Computed values

We ran r2SCAN with semicore states on an In atom (bonded to 5 O at 2.08 to 2.26 Å) (the higher in coupling of 2 such) in amorphous oxide of In and Ga in the atomic ratio 1:1 (defect-free, quenched sample 8) (remark: such values missed their lab check, which had only other elements; a learned potential made the glass) and found that its quadrupole coupling C_Q of ¹¹⁵In is 273 MHz.
We ran HSE06 on r2SCAN geometries on an In atom (bonded to 6 O; 3.71 Å from the defect) at an O vacancy (charge +2; the missing O was bonded to 2 In and 2 Ga; nearest metals Ga at 2.3 Å, In at 2.3 Å, Ga at 2.4 Å, In at 2.6 Å and Ga at 3.4 Å) in amorphous oxide of In and Ga in the atomic ratio 3:1 (remark: such values missed their lab check, which had only other elements; a learned potential made the glass; includes a lasting rearrangement of the glass) and found that its quadrupole coupling C_Q of ¹¹⁵In is -187 MHz.
We ran r2SCAN on an In atom (with a share of the trapped electrons; neighbours O at 2.08, 2.14 and 2.17 Å; nearest metal In at 2.93 Å; 5.39 Å from the defect) at interstitial H (charge -1; as a hydroxyl; nearest metals Ga at 2.5 Å, In at 2.6 Å, In at 2.6 Å, Ga at 2.6 Å and In at 3.1 Å) in amorphous In-Ga-Zn oxide (In:Ga:Zn = 3:1:1) (remark: such values missed their lab check, which had only other elements; a learned potential made the glass; metals trap two of the electrons, and in HSE06 such forms are almost never as stable as charge +1) and found that its quadrupole coupling C_Q of ¹¹⁵In is -250 MHz and its field-gradient asymmetry η is 0.48.
When an In atom (bonded to 6 O at 2.10 to 2.30 Å) (the higher in coupling of 2 such) in amorphous oxide of In and Zn in the atomic ratio 2:1 (defect-free, quenched sample 3) is calculated with r2SCAN with semicore states (remark: such values missed their lab check, which had only other elements; a learned potential made the glass), the quadrupole coupling C_Q of ¹¹⁵In is 186 MHz.
When an In atom (bonded to 5 O; 3.56 Å from the defect) at interstitial H (charge -1; as H on metal; nearest metals In at 1.8 Å, In at 1.9 Å, Zn at 2.2 Å, Zn at 3.5 Å and In at 3.5 Å) in amorphous oxide of In and Zn in the atomic ratio 5:1 is calculated with r2SCAN (remark: such values missed their lab check, which had only other elements; a learned potential made the glass; usually not the lowest form at this charge), the quadrupole coupling C_Q of ¹¹⁵In is -241 MHz and the field-gradient asymmetry η is 0.70.
When an In atom (bonded to 4 O at 2.01 to 2.14 Å) in amorphous indium gallium zinc oxide with an atomic ratio of In:Ga:Zn = 2:1:3 (defect-free, quenched sample 6) is calculated with LAK on r2SCAN geometries (remark: such values missed their lab check, which had only other elements; a learned potential made the glass), the quadrupole coupling C_Q of ¹¹⁵In is 342 MHz.
We ran HSE06 on r2SCAN geometries on an In atom (bonded to 4 O and 1 H; to 5 O without the defect; 2.33 Å from the defect) at an O vacancy holding one H (charge +1; as H on metal; the missing O was bonded to 2 In and 1 Zn; nearest metals Zn at 1.8 Å, In at 2.0 Å, In at 2.3 Å, In at 3.2 Å and Zn at 3.5 Å) in amorphous oxide of In and Zn in the atomic ratio 1:2 (remark: such values missed their lab check, which had only other elements; a learned potential made the glass) and found that its quadrupole coupling C_Q of ¹¹⁵In is 172 MHz.
We ran LAK on r2SCAN geometries on an In atom (bonded to 5 O at 2.12 to 2.22 Å) in amorphous indium gallium zinc oxide with an atomic ratio of In:Ga:Zn = 4:1:1 (defect-free, quenched sample 7) (remark: such values missed their lab check, which had only other elements; a learned potential made the glass) and found that its quadrupole coupling C_Q of ¹¹⁵In is 118 MHz.